Calculated properties

Within PBEsol, the (010) surface of SnIn (C2/m) (11.8 Å film) is found to have a mean distance to the nearest neighbour of 3.168 Å, a distance between the film's outermost nuclei of 9.768 Å and a shortest distance between two atoms of 3.073 Å.
Within PBEsol, neutral V_Mo (site 1 of 2) in Mo1 N2 Ta1 (P3m1) (supercell of 32 atoms) is found to have a density of states within about 0.4 eV of the Fermi level of 0.344 states/eV per atom.
Al2Ga2PAs2Sb (Cm) was studied in PBE, where its hole mass (harmonic mean over directions) equals 0.172 m_e.
Within vdW-DF-cx, neutral V_C in Ti2GaC MAX phase (supercell of 32 atoms) is found to have a density of states within about 0.4 eV of the Fermi level of 0.465 states/eV per atom.